Within SevenNet-0 (machine-learned potential), Pd substituting for Pt (12-fold site) in Pt5Sn2 (P4/mmm) (1 in 20) is found to have a substitution energy E_sub of -0.32 eV. Ru2Rh2Co (Immm) was studied in PBEsol, where its net magnetic moment μ equals 0.17 μB per atom. Within PBEsol, the Sn_{Ge} defect in CdZnGeO4 (I212121, orthorhombic) (1 out of 4) is found to have a substitution energy E_sub of 0.98 eV. Within WC, the Ca4Mg (001) surface (P-421c, tetragonal) (15.4 Å thick layer) is found to have an E_vac − EF of 1.61 eV. the CdInAsS (11-20) surface (R3m, rhombohedral) (8.5 Å thick layer) was studied in HSE06, where its computed direct band gap equals 2.022 eV. Within N12, Ta2MoSi2 (P4/mbm, tetragonal) is found to have a DOS within ~0.2 eV of EF of 0.591 states/eV per atom. the Mg3Pd (11-20) surface (P63/mmc, hexagonal) (4.6 Å thick layer) was studied in r2SCAN (remark: doubtful), where its DOS within ~0.2 eV of EF equals 0.400 states/eV per atom. Br substituting for O (4-fold site) in hexagonal La2O3 (P-3m1) (1 in 27) was studied in PBEsol, where its substitution energy E_sub equals 5.96 eV. Within r2SCAN, the Ta5Fe (101) surface (P4/mmm, tetragonal) (9.1 Å thick layer) is found to have an average distance from each atom to its closest neighbor of 2.676 Å, an extent of the slab's atomic coordinates along the surface normal of 7.875 Å and a minimum interatomic distance of 2.512 Å. Sr2Ga6Al7Si (Immm, orthorhombic) (near pair) was studied in HSE06 (remark: doubtful: it includes the strain energy of another functional's geometry), where its pairwise interaction energy ΔE_int (positive = repulsive) equals 0.233 eV. The Hf_{La} defect in LaY3O6 (R3, rhombohedral) (1 out of 4) was studied in r2SCAN-L (remark: doubtful: it includes the strain energy of another functional's geometry), where its substitution energy E_sub equals 1.93 eV. Within HSE06, a neutral Ru vacancy in Sr2RuGa3 (P63/mmc) (36-atom cell, from the pure elements) (remark: doubtful: it includes the strain energy of another functional's geometry) is found to have a formation enthalpy of 1.90 eV. the Ta2Nb5 (110) surface (I4/mmm, tetragonal) (4.6 Å thick layer) was studied in PBEsol+DMFT, where its largest paramagnetic-state d-shell local moment at long times equals 0.150 μB, its maximum instantaneous local moment of a d shell equals 1.763 μB and its m*/m_band equals 1.093. Within BLYP, the Al2O3 (001) surface (P21/c, monoclinic) (7.5 Å thick layer) is found to have an ionization energy of 6.56 eV. The (110) surface of Ag5Al2 (I4/mmm) (10.8 Å film) was studied in PBEsol, where its DOS within ~0.2 eV of EF equals 0.320 states/eV per atom. the BaRuCoO5 (010) surface (C2/c, monoclinic) (9.3 Å thick layer) was studied in WC (remark: doubtful), where its DOS within ~0.2 eV of EF equals 0.507 states/eV per atom, its spin polarisation in the vicinity of the Fermi level equals -63.26 % and its maximum local spin moment equals 2.568 μB.